At the PET-OMAD-S (machine-learned potential) level, Ga3Sb2P5 [R3m] shows a bulk modulus of 66 GPa.
At the r2SCAN level, K3NbO8 [I-42m] (+3.6% biaxial strain in the (100) plane) shows an elastic strain energy of 7.154 meV/atom and a mean in-plane stress σ_∥ (positive = tensile) of 2.298 GPa.